Simulation summary

We ran G₀W₀@HSE06 on orthorhombic palladium disulfide (Pbca) (start: HSE06) and found that its minimum direct G0W0 band gap (HSE06 starting point) is 1.94 eV and its E_g^dir − E_g (HSE06+G0W0) is 0.81 eV.